Simulation summary

Task: estimate the HSE06 result for MgB₂C₂ (space group Pnnm, #58).
Answer: ΔHf -0.2 eV per atom

Q: What does r2SCAN+rVV10 give for KErTe₂ (space group R3̄m, #166)?
A: The ΔHf is -1.6 eV per atom.

Task: estimate the r2SCAN+rVV10 result for NaSrDyWO6 (space group F-43m).
Answer: ΔHf -3.0 eV per atom

Q: What does r2SCAN+U give for MnPdTeO6 (space group P-31c)?
A: The ΔHf is -1.2 eV per atom.

Q: What does r2SCAN give for Ti₄SiN₃ (space group P6₃/mmc, #194)?
A: The ΔHf is -1.6 eV per atom.

Task: estimate the HSE06 result for Li₂BaGeSe₄ (space group I4̄2m, #121).
Answer: ΔHf -1.3 eV per atom

Task: estimate the r2SCAN result for Zr8C4O3 (space group R-3m).
Answer: ΔHf -1.8 eV per atom

Q: What does r2SCAN give for Fe2CoPt4Cu (space group P4mm)?
A: The ΔHf is -0.3 eV per atom.